Simulation summary

formula, case, method, remark, "lowest eigenvalue of the elastic dipole tensor in charge state +1, with the Fermi level at the VBM (positive for lattice expansion) [eV]", "middle principal elastic dipole moment at charge +1, Fermi level at VBM (sign convention: positive expands the crystal) [eV]", "most positive principal value of the elastic dipole tensor for charge state +1, Fermi level pinned at the VBM (positive for an expansive defect) [eV]"
3C-silicon carbide, "B replacing C neighboring a C vacancy, global-minimum configuration found for each charge state", DD-r2SCAN, not checked against measurements, 3.5, 6.4, 8.4